Computed values

bare TiN(100), surface Ti atom (bonded to 5 N, and to F of the adsorbate; 0.1 Å below the adsorbate-free surface's top heavy atom; one of 2 alike) beside intact adsorbed CH2F2, coverage 0.86 per nm² | r2SCAN+rVV10 | shortest bond length Ti-N: 2.01 Å | longest bond length Ti-N: 2.12 Å | bond length Ti-F (to the adsorbate): 2.54 Å